Calculated properties

orthorhombic OP2Si2 (Cmc2_1, no. 36) / DFT (PBE) / aggregate shear-wave velocity VS 3.946 km s⁻¹ / Debye temperature from elastic constants 483.2 K
trigonal Al3As2Sb (P3m1, no. 156) / DFT (r2SCAN) / aggregate shear-wave velocity VS 3.189 km s⁻¹ / Debye temperature from elastic constants 360.6 K